Calculated properties

HSE06 gives Na₅HF₄ (No. 12) (-0.5% biaxial strain in the (010) plane) a maximum first-shell Na–neighbour separation r_max of 2.355 Å and a relative change in the (010) interplanar spacing of 0.289 %.
PET-OMat-S (machine-learned potential) gives BaSrPbF₆ (No. 44) (+2% uniaxial strain along [100]) an E(ε) − E(0) of 1.488 meV per atom and a uniaxial tensile stress (negative in compression) of 1.295 GPa.
MACE-MPA-0 (machine-learned potential) predicts that Ru₆CoAg (No. 200) has a formation energy of 0.6 eV per atom.
PET-OMat-S (machine-learned potential) gives Pb₂GeZnTe₄ (No. 65) a volume per atom of 32 A^3/atom.
SCAN+rVV10 gives PdZnC4N4 (P42/mcm) (at 3 GPa) a conduction-band effective mass of 1.35 m_0.
HSE06 gives URuB₄ (No. 65) a calculated band gap of 0.0 eV.
r²SCAN+D3(BJ) gives C₇H₇ClO₄ (No. 2) (+3% biaxial strain in the (010) plane) (remark: doubtful) a hole conductivity effective mass (directional harmonic mean) of 5.360 m_0.
PET-MAD-S 1.6 (machine-learned potential) predicts that La₄NbAs₂Te (No. 10) has a volume per atom of 30 A^3/atom.